* potassium barium uranium sulfide K2Ba2US6 (space group C2/m): r²SCAN+rVV10 electron DOS effective mass 29 m₀, effective density of states in the conduction band at 300 K 4e+21 per cm³, energy offset of the second conduction band from the first 0.32 eV, effective hole mass 2.0 m₀, mh* (DOS) 3.4 m₀, effective density of states at the valence band edge at 300 K 1.6e+20 per cm³
* C10H12CoNO7P (space group P-1): r²SCAN+rVV10 conduction-band effective mass 4.90 m₀
* Ac-Mg-In compound AcMg6In2 (space group P4/mmm): DFT (r2SCAN) absorptive part of the interband relative permittivity at 3 eV 8.4, absorptive part of the interband relative permittivity at 5 eV 2.2
* Y7BCl12 (space group R-3): r²SCAN+rVV10 volume 25.2 A^3/atom